Calculated properties

compound & space group & system & functional & remark & result \\
\hline
NaGaAs & C2/m & +3.38% [001]/[010] shear strain & GGA-PBEsol & - & strain energy 0.929 meV atom⁻¹; shear stress τ 0.382 GPa \\
Na3Tl2Br5 & C2/m & - & GGA-PBEsol & - & enthalpy of formation -1.33 eV atom⁻¹ \\
LiAl₂S₃I & Cm & - & PET-MAD-S 1.6 (machine-learned potential) & - & cell volume per atom 23.7 Å³ per atom \\
Mg₃Zn₃GeO₈ & C2/m & - & r2SCAN+D3(BJ)-ATM & - & calculated Eg 2.83 eV \\
ScPtGa & P6₃/mmc & - & HSE & - & K0 133 GPa \\
BaIn2P2 & R-3m & - & PET-OMat-S (machine-learned potential) & - & softest optical mode frequency at q = 0 (negative if unstable) 57.26 cm-1 \\
LiInTe₂ & P3̄m1 & - & DFT-LDA & - & softest optical mode frequency at q = 0 (negative if unstable) 87.50 cm-1 \\
CuAu-ordered CuAlS₂ & - & - & PET-OMAD-S (machine-learned potential) & - & isotropic average of the lattice thermal conductivity tensor at 300 K 9.726 W m⁻¹ K⁻¹; κL perpendicular to c at 300 K 10.80 W m⁻¹ K⁻¹; lattice thermal conductivity parallel to c (300 K) 7.580 W m⁻¹ K⁻¹; mean phonon thermal conductivity κph at 300 K, excluding phonon-isotope scattering 9.798 W m⁻¹ K⁻¹ \\
LuRu3B & Pm-3m & on the lattice of HfRu3B & r²SCAN & without LO-TO splitting & ω_max(Γ) 608 cm-1 \\
Sr₂Mg₃Ga & R3̄m & - & HSE & - & DOS within ~0.4 eV of EF 0.579 states/eV per atom; highest phonon frequency at q = 0 for the cell used in the calculation 259.8 cm-1 \\
LiTaTe₂ & P6₃/mmc & - & GGA-PBEsol & without LO-TO splitting & ω_max(Γ) 341 cm-1 \\
VFeBi & P6₃/mmc & - & GGA-PBEsol & doubtful & spin polarization around the Fermi energy 29.52 %; maximum atom-resolved spin moment 1.084 Bohr magnetons \\